First-principles data

Q: What does HSE06 give for interstitial O in non-crystalline In2O3 (at a site where it rests at charge 0 as a peroxide ion, with O bonded to In at 2.15 Å, In at 2.40 Å, and O bonded to In at 2.20 Å, In at 2.23 Å, In at 2.26 Å, Fermi level at the conduction band minimum, against ½O2) (remark: a learned potential made the glass; not checked against measurements, and a related check on crystals missed; one site in one model)?
A: The formation energy of the defect in the 0 charge state is 0.99 eV and the formation energy of the defect in the -2 charge state is 0.21 eV.

Q: What does rev-vdW-DF2 give for the SiClN(C(CH3)(NCH3))(CH3) adsorbate on the Ni-terminated δ-Ni2Si(100) slab (bulk lattice constants b < a < c) (remark: this method missed its lab check)?
A: The formation energy referenced to gas-phase CH4, NH3, SiH4, HCl and H2 is 0.87 eV.

Task: estimate the r2SCAN+rVV10//rev-vdW-DF2 result for COOH adsorbed on the (0001) face of ruthenium already covered with 1.3 cyclopentadienyl ligands per square nanometer (in-plane cell area 1.59 nm²) (remark: the same calculation in rev-vdW-DF2 missed its lab check on clean surfaces).
Answer: formation energy w.r.t. H2O(g) + CH4(g) + H2(g) 0.97 eV

Task: estimate the HISS result for substitutional N at the O site in a-InGaZnO with In:Ga:Zn = 4:1:1 (O position, pre-defect bond distances (Å): 2.00 (Ga), 2.07 (Zn), 2.27 (In), 2.30 (In), E_C − E_F = 0, ref. ½N2 and ½O2) (remark: a learned potential made the glass; not checked against measurements, and a related check on crystals missed; a single hole may be bound too weakly; one site in one model; includes a lasting rearrangement of the glass).
Answer: formation energy of the defect in the 0 charge state 5.10 eV

Q: What does r2SCAN+rVV10//rev-vdW-DF2 give for CH2CH(CH)O adsorbed on the Mo (111) facet (remark: the same calculation in rev-vdW-DF2 missed its lab check)?
A: The formation energy w.r.t. CH4(g) + H2O(g) + H2(g) is 2.02 eV.

Task: estimate the optB88-vdW//rev-vdW-DF2 result for SiH3SiHSiH3 adsorbed on Si-terminated CoSi2(111) (remark: the same calculation in rev-vdW-DF2 missed its lab check; a bond is so stretched that an adsorbate may be little more than its pieces; some starts fell apart, so it may be short-lived).
Answer: formation energy relative to SiH4(g) and H2(g) -1.25 eV

Q: What does optB88-vdW//rev-vdW-DF2 give for Ni(CH3CH(CH2)CH3)(tmeda)Cl adsorbed on Al/Ni-terminated NiAl(110) (tmeda: tetramethylethylenediamine) (remark: the same calculation in rev-vdW-DF2 missed its lab check)?
A: The ΔE_form, energy zero set by solid Ni and CH4, NH3, HCl and H2 gases is 6.55 eV.

Task: estimate the HISS result for nitrogen substituting for oxygen in amorphous Ga2O3 (O position with first-shell Ga at 1.83, 1.93, 1.95 Å in the undefected host, E_F at the CB minimum, (1/2)N2 and (1/2)O2 as energy references) (remark: a learned potential made the glass; not checked against measurements, and a related check on crystals missed; one site in one model).
Answer: formation energy of the defect in the +1 charge state 6.75 eV and formation energy of the defect in the -1 charge state 2.62 eV

Task: estimate the HSE06 (relaxed in HSE06) result for one N atom replacing one O atom in amorphous In-Ga oxide (In:Ga atomic ratio 1:2) (oxygen position formerly bound to gallium (1.84 Å) and indium (2.11, 2.19 Å), electron chemical potential at the CBM, atomic references ½N2 and ½O2) (remark: a learned potential made the glass; not checked against measurements, and a related check on crystals missed; one site in one model).
Answer: formation energy of the defect in the 0 charge state 4.57 eV and formation energy of the defect in the -1 charge state 3.50 eV

Q: What does HSE06 give for N on O's site in amorphous In-Ga oxide (In:Ga = 1:5) (at an O site originally bonded to Ga at 1.89 Å, Ga at 1.93 Å, Ga at 2.06 Å, Ga at 2.28 Å, Fermi level at the conduction band minimum, against ½N2 and ½O2) (remark: a learned potential made the glass; not checked against measurements, and a related check on crystals missed; a single hole may be bound too weakly; one site in one model)?
A: The formation energy of the defect in the 0 charge state is 5.05 eV.

Task: estimate the r2SCAN result for (O2)_i in amorphous In–Ga–Zn–O (In:Ga:Zn = 1:1:2) (E_F = E_CBM, with respect to O2(g), site bordering a void, geometry at charge 0: spin-triplet O2, both O atoms without metal bonds) (remark: a learned potential made the glass; not checked against measurements, and a related check on crystals missed; without dispersion; one site in one model).
Answer: formation energy of the defect in the 0 charge state 0.50 eV and formation energy of the defect in the -1 charge state 0.16 eV

Task: estimate the optB88-vdW//rev-vdW-DF2 result for CH3CH(CH)CH3 adsorbed on the Al/Co-terminated CoAl(110) surface (remark: the same calculation in rev-vdW-DF2 missed its lab check; some starts fell apart, so it may be short-lived).
Answer: formation energy relative to CH4(g) and H2(g) 2.33 eV